Calculated properties

CuTe3Tl2Y (P63/mmc) by r2SCAN+rVV10 => net spin moment 0.00 μB per atom
indium oxide bromide (InOBr) (Pmmn) by optB86b-vdW => energy per unit area required to peel a layer from the bulk 16.2 meV Å⁻², monolayer electron affinity 4.94 eV